Simulation summary

According to r2SCAN, Ag at the fcc Cu Σ13 (510)[001] symmetric tilt boundary (solute at the Cu site with the most free volume, 1 atom per 0.98 nm²) (remark: this method missed its lab check) has a solute binding energy relative to a substitutional site in bulk Cu, negative if bound of -0.89 eV. At the r2SCAN level, S solute at the Cu(111)∥bcc-Ta(110) CSL interface (one solute atom per 0.78 nm², with Ta strained 3.1% and -2.7% to fit a 14:10 surface-cell match at 10.2° rotation) (remark: not checked against measurements; an idealized interface, with no sites tried inside the Ta) shows a ΔE_seg for the most stable segregation site, bulk Cu substitutional reference (negative = attractive) of -1.47 eV.